Computed values

ZnPo (F-43m), (110) surface, 20.0 Å film / HSE06 / computed E_gap 0.98 eV
zinc blende magnesium selenide (F-43m, cubic), titanium at the magnesium position, 1 in 27 / r2SCAN / cell parameter a 5.952 Å / average bond length at the dopant site (4 nearest neighbors) 2.602 Å / atomic volume change ΔΩ/Ω0 0.232 %
Ta₂Hf₂C₃N (Pmmm, orthorhombic), neutral tantalum monovacancy, 32-atom cell, from the pure elements / MACE-MPA-0 (machine-learned potential) / formation energy E_f 3.82 eV
(100) Y₃Ge₂ surface (P4/mbm, tetragonal), 11.3 Å film / r2SCAN+D3(BJ) / electron work function 3.09 eV
Hf6CoP2 (P31m), Ti substituting for Hf (11-fold site), 1 in 36 / PBEsol / DOS within ~0.4 eV of EF 0.713 states/eV per atom
(010) Ca₄PBr₅ surface (C2/m, monoclinic), 6.2 Å film / HSE06 / valence band maximum below the vacuum level 4.46 eV
Ti4Al3 (P63/m), (0001) surface, 6.7 Å film / HSE06 (remark: doubtful: it includes the strain energy of another functional's geometry) / E_surf 1.98 J m-2
Nb₂PdS₂Se₄ (C2/m, monoclinic) / HSE06 (remark: doubtful: it includes the strain energy of another functional's geometry) / formation energy from the elements -0.87 eV per atom
(001) CoCr₂ surface (I4/mmm, tetragonal), 11.1 Å film / r2SCAN-L / DOS within ~0.2 eV of EF 1.065 states/eV per atom
Sn₃SiGe₄ (Amm2, orthorhombic) / HSE06 / DOS within ~0.4 eV of EF 0.044 states/eV per atom
CuLiSrO₂ (P-4m2, tetragonal) / DD-r2SCANH / computed E_gap 3.96 eV
Ge₆Si₃C (Cm, monoclinic), tin at the germanium position (site 3 of 6), 1 in 18 / PBEsol (remark: doubtful: it relaxed to a cell whose proportions differ from the given one's by over 8%) / DOS within ~0.4 eV of EF 0.083 states/eV per atom
L12 Fe₃Ge / PBEsol / cell parameter a 3.583 Å / ρ 8.670 g/cm3 / avg. NN distance rNN 2.534 Å / shortest interatomic distance 2.534 Å [measured: a = 3.66 Å (cubic L1_2 (ε1))]
In₆Y (P4/nbm, tetragonal) / PBEsol / computed E_gap 0.00 eV
W5Ag, (010) film, about 14 Å thick ({100} on the underlying cubic axes), with Re for the outermost W / PBEsol / electron work function 4.54 eV
(010) sodium gallate surface (Pna2₁, orthorhombic), 10.8 Å film / HSE06 / computed minimum direct energy gap 4.034 eV
TiMnRuSi (F-43m), neutral Ti-on-Mn antisite, 32-atom cell / r2SCAN / DOS within ~0.4 eV of EF 0.591 states/eV per atom / spin polarization near EF -76.29 % / total spin magnetic moment of the cell 4.883 μB / highest spin moment of any atom 1.098 μB
SnCs₂Br₂Cl₄ (I4/mmm, tetragonal), iodine at the bromine position, 1 in 8 / GW (G₀W₀@PBEsol) / computed E_gap (HOMO-LUMO) 3.985 eV
Sn₂OF₅ (C2/m, monoclinic), selenium at the oxygen position, 1 in 4 / r2SCAN / substitutional energy 3.71 eV
(001) AgMgF₄ surface (P2₁/c, monoclinic), 13.5 Å film / SevenNet-0 (machine-learned potential) / E_surf 0.40 J m-2
Sb₂SSeTe (C2/m, monoclinic), isolated sheet, 1 layer / MACE-MPA-0+D3(BJ) (machine-learned potential) / formation energy from the elements -0.20 eV per atom
HfGaAlMgO₆ (R3, rhombohedral) / WC (remark: doubtful: it includes the strain energy of another functional's geometry) / ΔE_mix vs. R3 MgGa₂HfO₆ and R3 MgAl₂HfO₆ 3.939 meV atom⁻¹
InPtMg (I4mm, tetragonal) / PBEsol / DOS within ~0.2 eV of EF 0.298 states/eV per atom / average electron speed at the Fermi level 8.671 10⁵ m/s
Al₃GaN₂SbAs (Cm, monoclinic) / PBEsol / ρ 4.556 g/cm3 / avg. NN distance rNN 2.108 Å / mean nearest-neighbour (NN) distance of antimony for a coordination number of 5 2.754 Å / mean nearest-neighbour (NN) distance of arsenic for a coordination number of 5 2.626 Å